Simulation summary

Crystal	Space group	System	Theory	Nearest-neighbour Ni–N distance, charge state -2 [angstrom]	Displacement of Ni from the lattice site in charge state -2 [angstrom]
Al7BN8	No. 8	Ni dopant on a B site (Ni_B), an ordered alloy	DFT (r2SCAN)	2.03	0.31